{"formula": "SrNiGe3", "sg": "I4mm", "case": "Fe substituting for Ni, 1 in 5", "xc": "GGA-PBEsol", "mean density of states in a window of roughly ±0.4 eV centred on EF [states/eV per atom]": 0.371}
{"formula": "L21 TiCu2Al", "case": "Hf atom occupying a Ti lattice site (Hf(Ti)), 1/8 substitution", "xc": "r²SCAN", "mean density of states in a window of roughly ±0.4 eV centred on EF [states/eV per atom]": 0.406}
{"formula": "Y3Au2Al3 intermetallic", "sg": "P31m", "case": "Pd atom occupying an Au lattice site (Pd(Au)), 1/6 substitution", "xc": "DFT-LDA", "mean density of states in a window of roughly ±0.4 eV centred on EF [states/eV per atom]": 0.653}
{"formula": "tin germanide (Sn3Ge7)", "sg": "I-4m2", "case": "neutral Ge vacancy (V(Ge)) (site 4 of 4), 30-atom host supercell", "xc": "GGA-PBEsol", "mean density of states in a window of roughly ±0.4 eV centred on EF [states/eV per atom]": 0.226}
{"formula": "RuCo4Ni3", "sg": "Pmmm", "case": "neutral Ni vacancy (next to 8 Co, 2 Ni and 2 Ru), 32-atom cell", "xc": "GGA-PBEsol", "mean density of states in a window of roughly ±0.4 eV centred on EF [states/eV per atom]": 1.441, "spin polarization near the Fermi level [%]": -29.60, "net magnetic moment of the simulation cell (spin only) [Bohr magnetons]": 32.56, "maximum local spin moment [Bohr magnetons]": 1.724}
{"formula": "Mn2Fe9Co5 intermetallic", "sg": "P4/mmm", "case": "Au atom occupying a Co lattice site (Au(Co)) (site 3 of 3), 1/10 substitution", "xc": "GGA-PBEsol", "mean density of states in a window of roughly ±0.4 eV centred on EF [states/eV per atom]": 0.957, "spin polarization near the Fermi level [%]": -1.68, "net magnetic moment of the simulation cell (spin only) [Bohr magnetons]": 66.48, "maximum local spin moment [Bohr magnetons]": 2.604}
{"formula": "Co5Ni3Cu2 intermetallic", "sg": "Pm", "case": "neutral Ni vacancy (V(Ni)) (next to 4 Co, 2 Cu and 6 Ni), 40-atom host supercell", "xc": "GGA-PBEsol", "remark": "doubtful: it relaxed to a cell whose proportions differ from the given one's by over 8%", "mean density of states in a window of roughly ±0.4 eV centred on EF [states/eV per atom]": 1.100, "spin polarization near the Fermi level [%]": -66.16, "net magnetic moment of the simulation cell (spin only) [Bohr magnetons]": 39.66, "maximum local spin moment [Bohr magnetons]": 1.751}
{"formula": "Ti6WIr5 intermetallic", "sg": "Cmmm", "xc": "GGA-PBEsol", "mean density of states in a window of roughly ±0.4 eV centred on EF [states/eV per atom]": 0.871}
{"formula": "HfZrCu6 intermetallic", "sg": "Pmm2", "xc": "HSEsol", "mean density of states in a window of roughly ±0.4 eV centred on EF [states/eV per atom]": 0.397}
{"formula": "UFe8Al4", "sg": "I4/mmm", "xc": "OFR2", "remark": "doubtful", "mean density of states in a window of roughly ±0.4 eV centred on EF [states/eV per atom]": 0.950, "spin polarization near the Fermi level [%]": -21.41, "maximum local spin moment [Bohr magnetons]": 2.069}
{"formula": "Ta3W4Mo2 intermetallic", "sg": "P-3m1", "case": "neutral antisite Mo on the Ta sublattice (Mo(Ta)) (next to 1 Mo, 3 Ta and 4 W), 36-atom host supercell", "xc": "r²SCAN", "mean density of states in a window of roughly ±0.4 eV centred on EF [states/eV per atom]": 0.446}
{"formula": "Ta4Nb5 intermetallic", "sg": "P-3m1", "case": "Hf atom occupying a Ta lattice site (Hf(Ta)) (next to 8 Nb), 1/16 substitution", "xc": "HSE", "mean density of states in a window of roughly ±0.4 eV centred on EF [states/eV per atom]": 1.159}
{"formula": "TaNb6C3N4", "sg": "Cm", "xc": "HSE", "mean density of states in a window of roughly ±0.4 eV centred on EF [states/eV per atom]": 0.380}
{"formula": "Na5GaGe2", "sg": "P21/m", "xc": "GGA-PBEsol", "mean density of states in a window of roughly ±0.4 eV centred on EF [states/eV per atom]": 0.178}
{"formula": "palladium gold tin antimonide (Pd2AuSnSb)", "sg": "P3m1", "case": "neutral antisite Au on the Sb sublattice (Au(Sb)), 30-atom host supercell", "xc": "r2SCAN+SOC", "mean density of states in a window of roughly ±0.4 eV centred on EF [states/eV per atom]": 0.340}
{"formula": "Hf20Pd11Pt intermetallic", "sg": "I4/mmm", "xc": "SG4", "mean density of states in a window of roughly ±0.4 eV centred on EF [states/eV per atom]": 0.777}
{"formula": "titanium tantalum niobium carbide (Ti2TaNbC2)", "sg": "P3m1", "case": "Hf atom occupying a Ta lattice site (Hf(Ta)) (site 1 of 2), Hf doping level: 25%", "xc": "optB88-vdW", "mean density of states in a window of roughly ±0.4 eV centred on EF [states/eV per atom]": 0.779}
{"formula": "zirconium titanium niobium nitride (Zr2TiNbN4)", "sg": "P4mm", "case": "Cl atom occupying a N lattice site (Cl(N)) (next to 4 Nb, 1 Ti and 1 Zr), 1/16 substitution", "xc": "GGA-PBEsol", "mean density of states in a window of roughly ±0.4 eV centred on EF [states/eV per atom]": 0.417}
{"formula": "Ta5Al3 intermetallic", "sg": "Cmmm", "case": "In atom occupying an Al lattice site (In(Al)) (next to 4 Al and 8 Ta), 1/12 substitution", "xc": "GAM", "mean density of states in a window of roughly ±0.4 eV centred on EF [states/eV per atom]": 0.578}
{"formula": "Ti3Ru4Al intermetallic", "sg": "Pmmm", "case": "neutral Ti vacancy (V(Ti)) (14-fold site), 32-atom host supercell", "xc": "BEEF-vdW", "mean density of states in a window of roughly ±0.4 eV centred on EF [states/eV per atom]": 0.579}
{"formula": "Ba3SrMg8 intermetallic", "sg": "R3m", "xc": "r²SCAN", "mean density of states in a window of roughly ±0.4 eV centred on EF [states/eV per atom]": 0.833}
{"formula": "tin germanide (Sn3Ge4)", "sg": "R-3m", "xc": "HSE", "mean density of states in a window of roughly ±0.4 eV centred on EF [states/eV per atom]": 0.030}
{"formula": "Ca2RhGeSn", "sg": "C2/m", "case": "neutral Ca vacancy (V(Ca)) (6-fold site), 30-atom host supercell", "xc": "BLYP", "mean density of states in a window of roughly ±0.4 eV centred on EF [states/eV per atom]": 0.508}
{"formula": "tin platinum selenide (SnPt4Se10)", "sg": "P-3m1", "xc": "r2SCAN+rVV10", "mean density of states in a window of roughly ±0.4 eV centred on EF [states/eV per atom]": 0.176}
{"formula": "calcium ruthenium arsenide (CaRu2As2)", "sg": "I4/mmm", "case": "Ge atom occupying an As lattice site (Ge(As)), 1/10 substitution", "xc": "r²SCAN", "mean density of states in a window of roughly ±0.4 eV centred on EF [states/eV per atom]": 0.337}
{"formula": "ruthenium iridium oxide (RuIr3O8)", "sg": "R-3", "case": "neutral Ir vacancy (V(Ir)), 24-atom host supercell", "xc": "r2SCAN+SOC", "mean density of states in a window of roughly ±0.4 eV centred on EF [states/eV per atom]": 0.524}
{"formula": "TaMo4 intermetallic", "sg": "I4/mmm", "case": "Mn atom occupying a Mo lattice site (Mn(Mo)) (8-fold site), 1/20 substitution", "xc": "GGA-PBEsol", "mean density of states in a window of roughly ±0.4 eV centred on EF [states/eV per atom]": 0.586, "spin polarization near the Fermi level [%]": 13.28, "net magnetic moment of the simulation cell (spin only) [Bohr magnetons]": 0.967, "maximum local spin moment [Bohr magnetons]": 1.456}
{"formula": "BaScIrO6", "sg": "P312", "case": "neutral Ir interstitial, 27-atom cell", "xc": "AM05", "mean density of states in a window of roughly ±0.4 eV centred on EF [states/eV per atom]": 0.582, "spin polarization near the Fermi level [%]": -11.99, "net magnetic moment of the simulation cell (spin only) [Bohr magnetons]": 5.628, "maximum local spin moment [Bohr magnetons]": 1.287}
{"formula": "tungsten titanium oxide (WTiO4)", "sg": "I-4m2", "case": "F atom occupying an O lattice site (F(O)) (next to 2 Ti and 1 W), F doping level: 12.5%", "xc": "DFT-LDA", "mean density of states in a window of roughly ±0.4 eV centred on EF [states/eV per atom]": 0.208}
{"formula": "Fe4RhPt intermetallic", "sg": "F-43m", "case": "neutral O interstitial (O(i)), 24-atom host supercell", "xc": "HSE", "mean density of states in a window of roughly ±0.4 eV centred on EF [states/eV per atom]": 0.348, "spin polarization near the Fermi level [%]": -41.79, "net magnetic moment of the simulation cell (spin only) [Bohr magnetons]": 52.27, "maximum local spin moment [Bohr magnetons]": 3.212}
{"formula": "silver telluride (Ag3Te)", "sg": "Pm-3m", "case": "Au atom occupying an Ag lattice site (Au(Ag)), 1/24 substitution", "xc": "GGA-PBEsol", "mean density of states in a window of roughly ±0.4 eV centred on EF [states/eV per atom]": 0.221}
{"formula": "tungsten ruthenium silicide (WRu5Si4)", "sg": "P4/mmm", "case": "Pd atom occupying a Ru lattice site (Pd(Ru)) (8-fold site), Pd doping level: 20%", "xc": "BEEF-vdW", "remark": "doubtful", "mean density of states in a window of roughly ±0.4 eV centred on EF [states/eV per atom]": 0.390}